Compound, Space group, Case, Functional, Migration barrier in all three directions [eV]
Cu2CdSiSe2S2, C2, "Cu migration by the vacancy mechanism, charge: 1, path: the easiest that leads in all three directions", r2SCAN on a learned potential's paths, 0.91
GaCaGe, P6₃/mmc, "calcium diffusion via vacancies, path: the easiest that leads in all three directions", r2SCAN on a learned potential's paths, 3.85
Fe₄O₅, Cmcm, "oxygen diffusion via vacancies, ion charge: -2, path: the easiest that leads in all three directions", r2SCAN+U on a learned potential's paths, 1.26
Mo₂C, P-31m, "molybdenum diffusion via vacancies, path: the easiest that leads in all three directions", r2SCAN on a learned potential's paths, 2.60
beta-Li3TaO4, C2/c, "Li migration by the interstitial mechanism, charge: 1, path: the easiest that leads in all three directions", r2SCAN on a learned potential's paths, 0.52
ThRbSe₂F, P2₁/m, "rubidium diffusion via vacancies, ion charge: 1, path: the easiest that leads in all three directions", r2SCAN+rVV10 on a learned potential's paths, 1.41
Ru₂Ca₃O₇, Cmc2₁, "oxygen diffusion via vacancies, path: the easiest that leads in all three directions", r2SCAN on a learned potential's paths, 2.14
Ru2Al3, I4/mmm, "Al migration by the vacancy mechanism, path: the easiest that leads in all three directions", r2SCAN on a learned potential's paths, 2.28
Cd₃MgTe₄, P-43m, "interstitial tellurium (Teᵢ) diffusion, path: the easiest that leads in all three directions", r2SCAN+rVV10 on a learned potential's paths, 0.36
LaCO, C2/m, "oxygen diffusion via vacancies, ion charge: -2, path: the easiest that leads in all three directions", r2SCAN on a learned potential's paths, 4.84
Y2AlSi2, Immm, "Si migration by the interstitial mechanism, path: the easiest that leads in all three directions", r2SCAN on a learned potential's paths, 1.66
Zr₂InTe₄, P2/m, "tellurium diffusion via vacancies, path: the easiest that leads in all three directions", r2SCAN+rVV10 on a learned potential's paths, 2.77
Ga₃Pb₃Ge₂SbO₁₄, P321, "interstitial lead (Pbᵢ) diffusion, ion charge: 2, path: the easiest that leads in all three directions", r2SCAN on a learned potential's paths, 1.03
Sr3YAl8, R3m, "Al migration by the interstitial mechanism, path: the easiest that leads in all three directions", r2SCAN on a learned potential's paths, 0.62
TiZr₂N, Immm, "interstitial nitrogen (Nᵢ) diffusion, path: the easiest that leads in all three directions", r2SCAN on a learned potential's paths, 3.66
rhombohedral YOF, -, "fluorine diffusion via vacancies, ion charge: -1, path: the easiest that leads in all three directions", r2SCAN on a learned potential's paths, 1.97